Calculated properties

| compound | space group | functional | energy of formation [eV/atom] |
|---|---|---|---|
| CaAgIrF6 | P-31c | DFT-r2SCAN | -2.3 |